Calculated properties

With LDA, we obtain for antipolar orthorhombic (Pbca) HfO2 with Se on 6.25% of the anion sites (stress-free, Hf32O60Se4 cell) (remark: not checked against measurements) a shortest edge of the pseudocubic cell of 5.024 Å, a middle edge of the pseudocubic cell of 5.068 Å and a longest edge of the pseudocubic cell of 5.271 Å. Calculations on P42/nmc tetragonal Hf0.5Zr0.5O2, La on 12.5% of cation sites, compensating O vacancies on 3.12% of O sites (stress-free, one quasi-random Hf14Zr14La4O62 cell) with LDA (remark: not checked against measurements; the tetragonal cell is distorted, and is tetragonal only on average) yield a shortest edge of the pseudocubic cell of 5.107 Å, a middle edge of the pseudocubic cell of 5.112 Å and a longest edge of the pseudocubic cell of 5.122 Å. Calculations on orthorhombic Pbcn HfO2 (clamped to the polar phase's (011) plane at +2% biaxial strain, in its own lowest orientation) with LDA (remark: not checked against measurements) yield a shortest edge of the pseudocubic cell of 4.801 Å, a middle edge of the pseudocubic cell of 5.286 Å and a longest edge of the pseudocubic cell of 5.554 Å. Calculations on Bi-doped monoclinic ZrO2 (P21/c) with Bi on 6.25% of cation sites and charge-compensating vacancies on 1.56% of O sites (stress-free, one quasi-random Zr30Bi2O63 cell) with LDA (remark: not checked against measurements) yield a shortest edge of the pseudocubic cell of 5.097 Å, a middle edge of the pseudocubic cell of 5.217 Å and a longest edge of the pseudocubic cell of 5.249 Å. With LDA, we obtain for Hf0.5Zr0.5O2 (Pca2₁) doped with Ce at 6.25% of the cation sublattice (clamped to the polar phase's (001) plane at -3% biaxial strain, in its own lowest orientation, one quasi-random Hf15Zr15Ce2O64 cell) (remark: not checked against measurements) a shortest edge of the pseudocubic cell of 4.874 Å, a middle edge of the pseudocubic cell of 5.058 Å and a longest edge of the pseudocubic cell of 5.278 Å. With PBEsol, we obtain for the P21/c phase of Hf0.5Zr0.5O2 (clamped to the polar phase's (111) plane at +2% biaxial strain, in its own lowest orientation, one quasi-random Hf16Zr16O64 cell) (remark: not checked against measurements) a shortest edge of the pseudocubic cell of 4.942 Å, a middle edge of the pseudocubic cell of 5.105 Å and a longest edge of the pseudocubic cell of 5.319 Å. With LDA, we obtain for HfO2 (Pca2₁) doped with Ti at 6.25% of the cation sublattice (clamped to the polar phase's (001) plane at -2% biaxial strain, in its own lowest orientation, one quasi-random Hf30Ti2O64 cell) (remark: not checked against measurements) a shortest edge of the pseudocubic cell of 4.859 Å, a middle edge of the pseudocubic cell of 5.067 Å and a longest edge of the pseudocubic cell of 5.185 Å. Calculations on (La, Nb)-codoped t-HfO2 (P42/nmc) with dopants on 3.12% and 3.12% of cation sites, respectively (stress-free, one quasi-random Hf30LaNbO64 cell) with PBEsol (remark: not checked against measurements; the tetragonal cell is distorted, and is tetragonal only on average) yield a shortest edge of the pseudocubic cell of 5.070 Å, a middle edge of the pseudocubic cell of 5.089 Å and a longest edge of the pseudocubic cell of 5.210 Å. Calculations on Ge-substituted ZrO2 (monoclinic, P21/c) with a Ge cation fraction of 6.25% (clamped to the polar phase's (111) plane at +3% biaxial strain, in its own lowest orientation, one quasi-random Zr30Ge2O64 cell) with PBEsol (remark: not checked against measurements) yield a shortest edge of the pseudocubic cell of 4.979 Å, a middle edge of the pseudocubic cell of 5.176 Å and a longest edge of the pseudocubic cell of 5.318 Å. With LDA, we obtain for Sn-doped t-ZrO2 (P42/nmc) with 6.25% cation substitution and 1.56% of O sites vacant, the vacancies left uncompensated (stress-free, one quasi-random Zr30Sn2O63 cell) (remark: not checked against measurements) a shortest edge of the pseudocubic cell of 5.035 Å, a middle edge of the pseudocubic cell of 5.038 Å and a longest edge of the pseudocubic cell of 5.125 Å. Calculations on P42/nmc tetragonal HfO2, Y on 6.25% of cation sites, compensating O vacancies on 1.56% of O sites (clamped to the polar phase's (001) plane at -3% biaxial strain, in its own lowest orientation, one quasi-random Hf30Y2O63 cell) with r2SCAN (remark: not checked against measurements) yield a shortest edge of the pseudocubic cell of 4.894 Å, a middle edge of the pseudocubic cell of 5.103 Å and a longest edge of the pseudocubic cell of 5.232 Å. Calculations on Pbcn-phase HfO2 with Mn substituting 3.12% of the cations, compensated by O vacancies at 1.56% of O sites (stress-free, one quasi-random Hf31MnO63 cell) with r2SCAN+rVV10 (remark: not checked against measurements) yield a shortest edge of the pseudocubic cell of 4.908 Å, a middle edge of the pseudocubic cell of 5.205 Å and a longest edge of the pseudocubic cell of 5.697 Å. Calculations on tetragonal P42/nmc ZrO2 containing 12.5 Al atoms per 100 cation sites and 3.12 compensating vacancies per 100 O sites (dopants successively filling adjacent cation sheets normal to the polar phase's [010] direction) (stress-free, Zr28Al4O62 cell) with r2SCAN+rVV10 (remark: not checked against measurements) yield a shortest edge of the pseudocubic cell of 5.029 Å, a middle edge of the pseudocubic cell of 5.074 Å and a longest edge of the pseudocubic cell of 5.141 Å. Calculations on Ba-doped monoclinic HfO2 (P21/c) with Ba on 3.12% of cation sites and charge-compensating vacancies on 1.56% of O sites (clamped to the polar phase's (111) plane at -1% biaxial strain, in its own lowest orientation, one quasi-random Hf31BaO63 cell) with r2SCAN (remark: not checked against measurements) yield a shortest edge of the pseudocubic cell of 5.075 Å, a middle edge of the pseudocubic cell of 5.161 Å and a longest edge of the pseudocubic cell of 5.403 Å. Calculations on polar orthorhombic (Pca21) HfO2 with Ca on 3.12% of the cation sites and compensating vacancies on 1.56% of the O sites (clamped to the polar phase's (001) plane at -2% biaxial strain, in its own lowest orientation, one quasi-random Hf31CaO63 cell) with r2SCAN (remark: not checked against measurements) yield a shortest edge of the pseudocubic cell of 4.933 Å, a middle edge of the pseudocubic cell of 5.146 Å and a longest edge of the pseudocubic cell of 5.272 Å. With r2SCAN+rVV10, we obtain for tetragonal (P42/nmc) ZrO2 with Sr on 3.12% of the cation sites and W on 3.12% of the cation sites (stress-free, one quasi-random Zr30SrWO64 cell) (remark: not checked against measurements) a shortest edge of the pseudocubic cell of 5.096 Å, a middle edge of the pseudocubic cell of 5.105 Å and a longest edge of the pseudocubic cell of 5.227 Å. Calculations on ZrO2 in the tetragonal P42/nmc phase with 9.38% cerium substitution on the cation sublattice (stress-free, one quasi-random Zr29Ce3O64 cell) with LDA yield a shortest edge of the pseudocubic cell of 5.062 Å, a middle edge of the pseudocubic cell of 5.071 Å and a longest edge of the pseudocubic cell of 5.123 Å. With LDA, we obtain for tetragonal (P42/nmc) HfO2:V,N with V at a cation-site fraction of 12.5% and N at an anion-site fraction of 6.25% (stress-free, one quasi-random Hf28V4O60N4 cell) (remark: not checked against measurements; the tetragonal cell is distorted, and is tetragonal only on average) a shortest edge of the pseudocubic cell of 4.985 Å, a middle edge of the pseudocubic cell of 4.986 Å and a longest edge of the pseudocubic cell of 5.162 Å. Calculations on Hf0.5Zr0.5O2, antipolar o-phase (Pbca), Si on 3.12% of cation sites, 1.56% of O sites vacant and uncompensated (stress-free, one quasi-random Zr16Hf15SiO63 cell) with LDA (remark: not checked against measurements) yield a shortest edge of the pseudocubic cell of 4.954 Å, a middle edge of the pseudocubic cell of 4.998 Å and a longest edge of the pseudocubic cell of 5.181 Å. Calculations on P42/nmc tetragonal ZrO2, Y on 6.25% of cation sites, compensating O vacancies on 1.56% of O sites (clamped to the polar phase's (111) plane at -2% biaxial strain, in its own lowest orientation, one quasi-random Zr30Y2O63 cell) with r2SCAN+rVV10 (remark: not checked against measurements) yield a shortest edge of the pseudocubic cell of 5.077 Å, a middle edge of the pseudocubic cell of 5.087 Å and a longest edge of the pseudocubic cell of 5.192 Å. Calculations on Si-doped t-HfO2 (P42/nmc) at 6.25% of cation sites, with dopants filling successive neighbouring cation planes perpendicular to the polar-phase b axis (stress-free, Hf30Si2O64 cell) with r2SCAN (remark: not checked against measurements; the tetragonal cell has distorted in this method) yield a shortest edge of the pseudocubic cell of 5.043 Å, a middle edge of the pseudocubic cell of 5.089 Å and a longest edge of the pseudocubic cell of 5.250 Å. With r2SCAN+rVV10, we obtain for (Y, V)-codoped t-ZrO2 (P42/nmc) with dopants on 9.38% and 9.38% of cation sites, respectively (stress-free, one quasi-random Zr26Y3V3O64 cell) (remark: not checked against measurements) a shortest edge of the pseudocubic cell of 5.096 Å, a middle edge of the pseudocubic cell of 5.120 Å and a longest edge of the pseudocubic cell of 5.202 Å. Calculations on Ti-substituted Hf0.5Zr0.5O2 (monoclinic, P21/c) with a Ti cation fraction of 6.25% (clamped to the polar phase's (111) plane at -1% biaxial strain, in its own lowest orientation, one quasi-random Hf15Zr15Ti2O64 cell) with LDA (remark: not checked against measurements; the monoclinic phase is strongly distorted) yield a shortest edge of the pseudocubic cell of 4.996 Å, a middle edge of the pseudocubic cell of 5.108 Å and a longest edge of the pseudocubic cell of 5.307 Å. Calculations on Al/Ta co-substituted Hf0.5Zr0.5O2 (monoclinic, P21/c) with cation fractions of 6.25% and 6.25%, respectively (stress-free, one quasi-random Hf14Zr14Al2Ta2O64 cell) with r2SCAN (remark: not checked against measurements) yield a shortest edge of the pseudocubic cell of 5.105 Å, a middle edge of the pseudocubic cell of 5.142 Å and a longest edge of the pseudocubic cell of 5.317 Å.